Computed values

When PdPtBi6 in R-3 is calculated with r²SCAN+rVV10, the Pd 4d orbital occupancy per atom is 9.3, the Pd 4d-band center vs. E$_{F}$ (occupied states) is -3.27 eV, the Pt 5d orbital occupancy per atom is 9.0, the Pt 5d-band center vs. E$_{F}$ (occupied states) is -3.51 eV, the Bi 6s orbital occupancy per atom is 1.9 and the Bi 6s-band center vs. E$_{F}$ (occupied states) is -10.87 eV.
We ran r²SCAN+rVV10 on Cu$_{2}$NiTe$_{3}$ in P2$_{1}$/m, No. 11 and found that its Cu 3d orbital occupancy per atom is 9.7, its Cu 3d-band center vs. E$_{F}$ (occupied states) is -3.00 eV, its Ni 3d orbital occupancy per atom is 8.9, its Ni 3d-band center vs. E$_{F}$ (occupied states) is -2.27 eV, its Te 5s orbital occupancy per atom is 1.9 and its Te 5s-band center vs. E$_{F}$ (occupied states) is -11.56 eV.
We ran r2SCAN meta-GGA on SrCuAu in P-6m2 and found that its Cu 3d orbital occupancy per atom is 9.9, its Cu 3d-band center vs. E$_{F}$ (occupied states) is -2.65 eV, its Au 5d orbital occupancy per atom is 9.8 and its Au 5d-band center vs. E$_{F}$ (occupied states) is -4.92 eV.
When Rb2HgTcCl6 in C2/m is calculated with r²SCAN+rVV10, the Rb 4p orbital occupancy per atom is 6.0, the band center ε_4p − E$_{VBM}$ of occupied Rb states is -9.58 eV, the Hg 5d orbital occupancy per atom is 10, the band center ε_5d − E$_{VBM}$ of occupied Hg states is -4.14 eV, the Tc 4d orbital occupancy per atom is 5.1 and the band center ε_4d − E$_{VBM}$ of occupied Tc states is -3.14 eV.